1. acetic acid adsorbed on α-cristobalite SiO2(101) with 4.9 F per nm², undissociated, 0.61 molecules/nm²: r²SCAN+rVV10 (remark: not checked against measurements) adsorption energy (negative if bound) -0.55 eV